First-principles data

We ran PBE+D3 on the (001) lanthanum dodecaboride surface (Fm-3m, no. 225) (11.4-Å-thick slab) and found that its DOS near EF (about ±0.2 eV) is 0.207 states/eV per atom. When HfTaTe4 (P2/m, no. 10) is calculated with r2SCAN+D3(BJ) (remark: doubtful), the DOS near EF (about ±0.2 eV) is 0.489 states/eV per atom. We ran PW91 on epsilon-FeSi-type nickel monosilicide and found that its DOS near EF (about ±0.2 eV) is 0.346 states/eV per atom. When the (100) epsilon-Cu3Sn surface (Pmmn, no. 59) (4.3-Å-thick slab) is calculated with PBEsol, the DOS near EF (about ±0.2 eV) is 0.489 states/eV per atom. We ran optB86b-vdW on an ultrathin sheet of nickel selenide (P4/nmm, no. 129) (3-layer) and found that its DOS near EF (about ±0.2 eV) is 1.230 states/eV per atom. We ran PBEsol on the (001) surface of Ni3In2Bi2 (C2/m) (10.2 Å film) and found that its DOS near EF (about ±0.2 eV) is 0.499 states/eV per atom. When a (001) slab of MoCo2B4 (thickness ≈ 12 Å, Ni substituted for the outermost Co) is calculated with r2SCAN, the DOS near EF (about ±0.2 eV) is 0.246 states/eV per atom. When ZrPtSe2Te2 (Pm, no. 6) is calculated with PBEsol (remark: doubtful), the DOS near EF (about ±0.2 eV) is 0.148 states/eV per atom. We ran PBEsol on the (010) Fe3Co surface (Cmmm, no. 65) (5.9-Å-thick slab) and found that its DOS near EF (about ±0.2 eV) is 0.929 states/eV per atom, its spin polarisation in the vicinity of the Fermi level is -48.46 % and its largest local spin magnetic moment μ_spin is 2.673 μB. When a (010) slab of chromium arsenide (thickness ≈ 7 Å, P substituted for the outermost As) is calculated with PBE, the DOS near EF (about ±0.2 eV) is 0.718 states/eV per atom, the spin polarisation in the vicinity of the Fermi level is 43.55 % and the largest local spin magnetic moment μ_spin is 2.614 μB. We ran PBEsol on the (100) Hf2GeSi3 surface (C2, no. 5) (8.8-Å-thick slab) and found that its DOS near EF (about ±0.2 eV) is 0.435 states/eV per atom. We ran PBEsol on the (11-20) PdNiIn3 surface (P3m1, no. 156) (6.7-Å-thick slab) and found that its DOS near EF (about ±0.2 eV) is 0.479 states/eV per atom.